DFT results

CoAu3 (space group Pm-3m); PBEsol (remark: not the ground state); electronic DOS in a window of about ±0.2 eV centered on the Fermi energy: 1.584 states/eV per atom; average Fermi velocity: 1.914 10⁵ m/s; spin polarisation in the vicinity of the Fermi level: -80.70 %; maximum site-projected spin moment: 1.746 Bohr magnetons
WMo (space group Imma); PBE; electronic DOS in a window of about ±0.2 eV centered on the Fermi energy: 0.532 states/eV per atom; average Fermi velocity: 7.284 10⁵ m/s; intraband plasma frequency ω_p (isotropic average): 7.579 eV; directionally averaged resistivity–mean free path product: 7.513 10⁻¹⁶ Ω m²
C15 ZrFe₂ (space group Fd3̄m); PW91; electronic DOS in a window of about ±0.2 eV centered on the Fermi energy: 0.886 states/eV per atom; spin polarisation in the vicinity of the Fermi level: -16.16 %; maximum site-projected spin moment: 1.730 Bohr magnetons [experiment: ordered moment = 1.56 μB (MgCu2 type, for Fe)]
In₃GaS₄ (space group Cmmm); r2SCAN; electronic DOS in a window of about ±0.2 eV centered on the Fermi energy: 0.303 states/eV per atom
CuO (space group P4₂/mmc), +2% uniaxial strain along [110], other dimensions held; PBEsol; electronic DOS in a window of about ±0.2 eV centered on the Fermi energy: 0.558 states/eV per atom; average Fermi velocity: 2.975 10⁵ m/s
In₂MnFeO₆ (space group P6̄m2), +3% biaxial strain in the (0001) plane; PBEsol; electronic DOS in a window of about ±0.2 eV centered on the Fermi energy: 0.226 states/eV per atom; spin polarisation in the vicinity of the Fermi level: 21.42 %; maximum site-projected spin moment: 3.857 Bohr magnetons; total energy per atom referenced to zero strain: 17.07 meV atom⁻¹; average in-plane normal stress (+ tensile, − compressive): 7.630 GPa
RhCu (space group P6̄m2), -1% biaxial strain in the (0001) plane; PBEsol; electronic DOS in a window of about ±0.2 eV centered on the Fermi energy: 1.365 states/eV per atom; average Fermi velocity: 2.701 10⁵ m/s; total energy per atom referenced to zero strain: 3.608 meV atom⁻¹; average in-plane normal stress (+ tensile, − compressive): -4.685 GPa; spin polarisation in the vicinity of the Fermi level: -4.37 %
HfCo₂ (space group Fd3̄m); revTPSS; electronic DOS in a window of about ±0.2 eV centered on the Fermi energy: 1.335 states/eV per atom